Calculated properties

1. B2 AlPd, Cd_Al, site fraction 1/16: DFT (r2SCAN) substitution energy 0.93 eV
2. δ-Al3Pd2 [P-3m1, no. 164], Rh_Al (6-fold site), site fraction 1/27: DFT (PBEsol) substitution energy 2.33 eV
3. orthorhombic Cu3FeHf4 [Pmmm, no. 47], Cd_Cu (next to 4 Cu, 2 Fe and 8 Hf), site fraction 1/12: PET-MAD-S 1.6 (machine-learned potential) substitution energy 1.06 eV
4. tetragonal TiS2 (titanium(IV) sulfide) [I4_1/amd, no. 141], C_S, site fraction 1/16: PET-OMAD-S+D3(BJ) (machine-learned potential) substitution energy 4.66 eV
5. hexagonal tungsten disilicide, Bi_Si, site fraction 1/18: r2SCAN+rVV10 substitution energy 5.21 eV
6. rocksalt tantalum monocarbide, Mg_Ta, site fraction 1/16: MACE-MPA-0 (machine-learned potential) substitution energy 1.07 eV
7. monoclinic GaSc3N4 [C2/m, no. 12], Sn_Ga, site fraction 1/4: DFT (r2SCAN) substitution energy 1.25 eV
8. AlN [Fm-3m], Ag substituting for Al, 1 in 27: r2SCAN+D3(BJ)-ATM substitution energy 8.57 eV